| crystal | case | theory | remark | result |
|---|---|---|---|---|
| a (110) superlattice of rock-salt MgO and BeO | 3 and 1 cation planes in turn, stress-free, space group Pm, pseudocubic axes a ≤ b | DFT-LDA | not checked against measurements | cell length a 4.091 angstrom; lattice constant b 4.091 angstrom; c lattice parameter 4.206 angstrom; formula unit volume V$_{fu}$ 17.58 Å3; largest departure of a unit-cell angle from 90° 1.5 degrees |
| atomic B adsorbed on Mo(110) precovered with 10.7 F per nm² | 1.12 nm² cell | r²SCAN+rVV10//rev-vdW-DF2 | the same calculation in rev-vdW-DF2 missed its lab check on clean surfaces; the layer has a lower arrangement that the search missed | formation energy relative to BH$_{3}$(g) and H$_{2}$(g) -0.81 eV; adsorption energy relative to that on the clean surface (positive = destabilized) 0.26 eV |
| amorphous In-Zn oxide (In:Zn = 1:1) | O atom (neighbours Zn at 1.95 Å (which has 4 O), Zn at 1.97 Å (4 O), In at 2.10 Å (6 O), In at 2.38 Å (6 O); 2.36 Å from the defect) at interstitial H (charge 0; as H on metal; nearest metals Zn at 1.7 Å, Zn at 1.8 Å, In at 3.0 Å, In at 3.1 Å and Zn at 3.2 Å) | HSE06 on r²SCAN geometries | a learned potential made the glass; the structure isn't a minimum in HSE06; this form is never the stable one in HSE06 | isotropic hyperfine interaction constant of the ¹⁷O nucleus -31.0 MHz; ¹⁷O hyperfine tensor eigenvalue closest to zero -6.8 MHz; principal value of A(¹⁷O) with the second-largest magnitude -7.0 MHz; principal ¹⁷O hyperfine coupling constant of largest magnitude -79.2 MHz |
| gaseous Ir(CO)4 | name: tetracarbonyliridium | ωB97M-V without VV10//ωB97X-D3(BJ) | not checked against measurements | mean static electronic polarizability ⟨α⟩ 15.4 Å3 |
| a free-standing (001) film of 12 cation layers cut from polar orthorhombic (Pca21) ZrO2 | polar axis c, with 1 × (F⁻ added on the positive face and O replaced by F on the negative face) per 27 Å² cell | r²SCAN+rVV10 | not checked against measurements | average bond length d$_{avg}$ of F coordinated to 2 metal atoms at the surface with negative polarization charge 2.15 angstrom; ⟨q$_{Bader}$⟩ of F bound to 2 cations at the P− face -0.77 e; average bond length d$_{avg}$ of O coordinated to 2 metal atoms at the surface with negative polarization charge 1.99 angstrom; ⟨q$_{Bader}$⟩ of O bound to 2 cations at the P− face -1.20 e; average bond length d$_{avg}$ of O coordinated to 3 metal atoms at the surface with negative polarization charge 2.18 angstrom; ⟨q$_{Bader}$⟩ of O bound to 3 cations at the P− face -1.35 e |
| gaseous CoI(CO) | name: carbonyliodocobalt | r²SCAN-D4//ωB97X-D3(BJ) | not checked against measurements | adiabatic electron affinity 2.07 eV |
| orthorhombic antipolar Hf$_{0.5}$Zr$_{0.5}$O$_{2}$ (space group No. 61, Pbca) containing yttrium on 6.25% of its cation sites and charge-balancing oxygen vacancies on 1.56% of its O sites | coherent with the (001) plane of the polar phase at 0% biaxial strain, in its own most stable orientation, one SQS supercell (Hf$_{15}$Zr$_{15}$Y$_{2}$O$_{63}$) | r²SCAN+rVV10 | - | ECN of O 3.4; d$_{mean}$(O), bond length 2.145 angstrom |
| h-BN | point defect Vac$_{\mathrm{B}}$, at the measured lattice, charge -1, spin 1, about D3h symmetry, nucleus: B with 3 N at 1.44 to 1.45 Å, 3.77 Å from the atom with the most spin, mean of 6 alike | r²SCAN on HSE06 geometries | in a test radical the isotropic part was over 25% off the all-electron value | a$_{iso}$(¹¹B) 2.68 MHz; dipolar hyperfine coupling T of ¹¹B (A∥ = a$_{iso}$ + 2T) 0.49 MHz |